First-principles data

crystal & case & method & remark & reaction energy of the ligand's uptake [eV] \\
\hline
α-AlF3(01-12), six-coordinated site & reaction Al(acac)* + F* + Hacac(g) → Al(acac)2* + HF(g) at a top Al atom (originally bonded to 6 F), 1.92 nm^2 surface supercell & HSE06-D3(BJ)//r²SCAN+rVV10 & not checked against measurements; a state may be metastable & 0.11 \\